With HSE06@PBE, we obtain for alpha-sodium disulfide (10-10) (film thickness 17.7 Å) a theoretical band gap of 1.49 eV.

With HSE06@PBE, we obtain for a (100) film of Al2O3 (about 12 Å thick) a theoretical band gap of 6.18 eV.

With HSE06 hybrid DFT, we obtain for the (111) surface of Cu2O (space group Pn-3m) (9.9 Å film) a theoretical band gap of 1.84 eV. Experiment gives bulk Cu2O (Pn-3m) a band gap of 2.1 eV (298 K).

Calculations on tantala (Ta2O5) (space group Cmmm) with DFT (PBEsol) yield a theoretical band gap of 2.11 eV. Measurements on Ta2O5 (phase not stated) find a band gap of 4.0 eV.

Calculations on TiIrO4 (100) (space group Cmmm) (film thickness 9.6 Å) with DFT-LDA yield a theoretical band gap of 0.00 eV.

With DFT-LDA, we obtain for a (100)-oriented slab of AgAl3 (~10 Å slab cut parallel to {111} of the cubic parent structure, with Sn occupying the outermost Al sites) a theoretical band gap of 0.00 eV.

Calculations on a (010)-oriented surface of hafnium titanate (HfTiO4) (space group Pc) (film thickness 4.9 Å) with r2SCAN meta-GGA yield a theoretical band gap of 3.88 eV. As measured, HfTiO4 (orthorhombic, Pbcn) has an optical gap of 3.42 eV (film, annealed, indirect allowed transition, XPS Hf:Ti 0.38:0.62, optical absorption).

With DFT (PBE), we obtain for InGa2Al2Sb5 (space group R3m) a theoretical band gap of 0.00 eV.